Calculated properties

* oxygen interstitial near the heterointerface of an amorphous HfO₂ film on amorphous In₃GaZn₂O₈, depth 0.3 Å in a-In₃GaZn₂O₈ from interface 2, q = 0: 1 Hf, 1 In and 1 O neighbours, q = -2: 2 Hf and 1 In neighbours: r²SCAN (remark: one site in one model; one charge is only metastable; the glass itself may hold the carrier; not converged with the cell's size; its depth differs with its charge; the same calculation in HSE06 missed its lab check) Et − Ev (0/-1), a-In₃GaZn₂O₈ 1.76 eV